crystal  space group  functional  result
orthorhombic PtFr<sub>2</sub>Se<sub>2</sub>  Immm  r2SCAN+rVV10  electron mass (along a) 0.60 m_e; electron mass (along b) 0.93 m_e; electron mass (along c) 2.3 m_e
(O2)SnF5  C2  r2SCAN+rVV10 shifted to the HSE06 gap  onset of direct absorption at 1 per μm 2.87 eV; theoretical onset above band gap 0.01 eV; onset of direct absorption at 10 per μm 2.92 eV; direct absorption at 589 nm 0.00 per μm; efficiency of an ideal solar cell 0.5 μm thick by direct absorption 4.5 %
rhombohedral Al<sub>2</sub>GaCuSc<sub>4</sub>  R-3m  r2SCAN meta-GGA  colour CIELAB (L*) 78; colour CIELAB (a*) 1; colour CIELAB (b*) 5; colour CIELAB (C*) 5
triclinic TiSc<sub>2</sub>FeO<sub>6</sub>  P1  r2SCAN+U  nearest neighbours (Ti–O) 1.90 Å; nearest neighbours (Fe–O) 2.00 Å; nearest neighbours (Sc–O) 2.03 Å